crystal  space group  case  theory  mean of the two principal surface stresses (tension positive) [N/m]
Au3Ba2(010) surface  Cmcm  Ba-terminated, with Au beneath  r2SCAN meta-GGA  0.6